crystal  space group  case  expt.  method  remark  top zone-centre optical mode [1/cm]
MgPb2Sn3Te6  #12  -  -  PET-OMat-S (machine-learned potential)  without LO-TO splitting  174
fluorite-type AuIn2  -  uniaxially strained by +0.8% along [111]  -  HISS  without LO-TO splitting  122
SrInGaSnO6  #146  in the SrAlInSnO6 lattice  -  r²SCAN+D3(BJ)-ATM  without LO-TO splitting  708
rutile SnO2  -  uniaxially strained by +2.4% along [100]  unstrained SnO2 (rutile, P42/mnm): highest zone-centre phonon 776 cm⁻¹ (single crystal, B2g, Raman)  PBEsol  without LO-TO splitting  724
Mg2Hg5S7  #160  +3% shear deformation between [0001] and [1-100]  -  r2SCAN  without LO-TO splitting  376
Co6SiGe2  P-62m  -  -  HSE06  doubtful: the run may have ended in a false, metastable or unconverged electronic or spin state; without LO-TO splitting  576
Cd3Hg3Se5Te  P3m1  -1.5% biaxial strain in the (10-10) plane, other dimensions held  -  PET-OMat-S (machine-learned potential)  without LO-TO splitting  182
Hf2Cr3Pt  R-3m  -  -  PET-OMat-S (machine-learned potential)  without LO-TO splitting  287
SnGe2SiO8  #81  -  -  MACE-MPA-0 (machine-learned potential)  without LO-TO splitting  942
L12 TaRh3  -  uniaxially strained by -2.4% along [110]  -  PBEsol  without LO-TO splitting  255
BaSrPb4Te6  #12  uniaxially strained by -3.6% along [010]  -  PBEsol  without LO-TO splitting  145
ZrPtSi2  R-3m  -  -  PET-OMat-S (machine-learned potential)  without LO-TO splitting  333
AlCl2I  #12  in the GaCl2I lattice  -  LDA  without LO-TO splitting  543
InGaAl3P5  #44  -  -  PBEsol  without LO-TO splitting  460
1T-TiSe2  -  -  -  HSE06+D3(BJ)  without LO-TO splitting  340
MgCd2SnO4  #160  -  -  PET-OMat-S (machine-learned potential)  without LO-TO splitting  534
AgCu  #38  -  -  PBEsol  without LO-TO splitting  259
PbZnSSe  #186  at 3 GPa  -  rVV10  without LO-TO splitting  254
Ta5Pt  #12  (100) in-plane biaxial strain of -0.75%  -  r2SCAN  without LO-TO splitting  190
BaYTe2  #166  -  -  PBEsol  without LO-TO splitting  161
BeZn5SSe5  #6  -  -  PBEsol  without LO-TO splitting  479
Ag2HgZrSTe3  #8  -  -  PET-OMAD-S (machine-learned potential)  without LO-TO splitting  355
ordered AlAs0.25Sb0.75  #38  at 2 GPa  -  PBEsol  without LO-TO splitting  359
Cu2SnS3  #44  at 12 GPa  -  PBEsol  without LO-TO splitting  404
Ti3InN  Pm-3m  -  -  AM05  without LO-TO splitting  604
NaLi2Zr3Rh3Sn3  Imm2  at 12 GPa  -  r2SCAN  without LO-TO splitting  429
K2ZnGeCl6  #146  -  -  r2SCAN  without LO-TO splitting  347
LiPbP  P4/nmm  -  -  PBEsol  without LO-TO splitting  337
B7NP6  #119  -  -  PBEsol  without LO-TO splitting  860
Sr3Ca3SnS8  #166  uniaxially strained by +3% along [11-20]  -  r2SCAN  without LO-TO splitting  272
ScSbSe  #129  -  -  SOGGA  without LO-TO splitting  262
BaMgZrSe4  P4/nbm  +0.8% biaxial strain in the (001) plane  -  PBEsol  without LO-TO splitting  333